When BeSe2 in Pa-3, no. 205 is calculated with MACE-MPA-0 (machine-learned potential), the formation energy per atom is -0.2 eV per atom.